Calculated properties

Within DFT (r2SCAN), Pb2Hg4Se3S3 (P1) (remark: without LO-TO splitting) is found to have a highest zone-center phonon of 266 cm⁻¹.

Within PET-MAD-S 1.6+D3(BJ) (machine-learned potential), IrTeI (P3m1) (remark: without LO-TO splitting) is found to have a highest zone-center phonon of 200 cm⁻¹.

the Zr-Mo-Sn compound Zr<sub>6</sub>MoSn (Pm-3, No. 200) was studied in PET-MAD-S 1.6 (machine-learned potential) (remark: without LO-TO splitting), where its highest zone-center phonon equals 209 cm⁻¹.

W<sub>3</sub>S<sub>8</sub>O (Cmmm, No. 65) was studied in hybrid DFT (HSE06) (remark: without LO-TO splitting), where its highest zone-center phonon equals 508 cm⁻¹.

lanthanum palladium oxide (La<sub>4</sub>Pd<sub>3</sub>O<sub>8</sub>) (I4/mmm, No. 139) (+0.8% biaxial strain parallel to (001)) was studied in MACE-MPA-0 (machine-learned potential) (remark: without LO-TO splitting), where its highest zone-center phonon equals 519 cm⁻¹.

lithium strontium arsenide (LiSrAs) (P4/nmm, No. 129) (with the lattice vectors of LiSrP) was studied in DFT (r2SCAN) (remark: without LO-TO splitting), where its highest zone-center phonon equals 420 cm⁻¹.

Within r2SCAN+D3(BJ)-ATM, RbPdO<sub>6</sub>Br (P312, No. 149) (with the lattice vectors of CsPdO<sub>6</sub>Br) (remark: without LO-TO splitting) is found to have a highest zone-center phonon of 664 cm⁻¹.

Within DFT (r2SCAN), the Ca-Ir-Sn compound CaIrSn (P4/nmm, No. 129) (at 1.5 gigapascals) (remark: without LO-TO splitting) is found to have a highest zone-center phonon of 215 cm⁻¹.

CsRbHOCl (P1, No. 1) (under biaxial strain of +1.5% in the (001) plane, other dimensions fixed) was studied in HISS (remark: doubtful: the cell may not be fully relaxed; without LO-TO splitting), where its highest zone-center phonon equals 3953 cm⁻¹.

titanium ruthenium tungsten nitride (TiRuW<sub>2</sub>N<sub>4</sub>) (Pmm2, No. 25) was studied in DFT (PBEsol) (remark: without LO-TO splitting), where its highest zone-center phonon equals 629 cm⁻¹.

the W-Co-Al compound W<sub>2</sub>Co<sub>3</sub>Al (Cmmm, No. 65) (-2.4% biaxial strain parallel to (001)) was studied in PET-OMat-S (machine-learned potential) (remark: without LO-TO splitting), where its highest zone-center phonon equals 438 cm⁻¹.

rubidium mercury indium fluoride (RbHgInF<sub>6</sub>) (P312, No. 149) was studied in SevenNet-0 (machine-learned potential) (remark: without LO-TO splitting), where its highest zone-center phonon equals 428 cm⁻¹.